Computed values

Compound & Space group & System & Method & Remark & Result & lab value \\
\hline
Cd1 In3 Mg2 Sc6 & C2/m & +2.4% (100) biaxial strain & r²SCAN & without LO-TO splitting & highest optical phonon frequency at Γ 286 cm⁻¹ & - \\
In1 Lu1 Ni4 & F-43m & - & HSE & - & density of electronic states g(E) within roughly 0.2 eV on either side of the Fermi level 0.529 states/eV per atom & - \\
Br1 H1 O1 Sr1 & P63mc & - & GGA-PBEsol & - & electron band mass 0.34 mₑ & - \\
zinc silicon nitride & R-3m & - & PET-OMat-S+D3(BJ) (machine-learned potential) & without LO-TO splitting & highest optical phonon frequency at Γ 734 cm⁻¹ & - \\
Ba3P6N8O6 & P-3 & - & HSE & - & formation energy -1.7 eV atom⁻¹ & - \\
Mg1 Na2 Se4 Zr1 & P2/m & - & WC & doubtful & electron band mass 0.45 mₑ & - \\
Cd2GeSiAs4 & I-4 & - & PET-OMAD-S (machine-learned potential) & - & volume per atom 24 Å3/atom & - \\
CdI2-type palladium ditelluride & - & under uniaxial strain of -1.5% in the [0001] direction & GGA-PBEsol & - & calculated electronic band gap 0.0 eV & unstrained PdTe2 (C6, P-3m1): band gap = 0 eV (a metal, no gap) \\